We ran HSE06 on CuHfSi4Zr [Cmcm, orthorhombic] (remark: doubtful: it includes the strain energy of another functional's geometry) and found that its energy of formation is -0.58 eV/atom.